Computed values

| Crystal | Space group | Case | Theory | Remark | Highest zone-center phonon [cm-1] |
|---|---|---|---|---|---|
| Ti3MoCuNi | I4/mmm | +1% biaxial strain in the (110) plane | r2SCAN | without LO-TO splitting | 283 |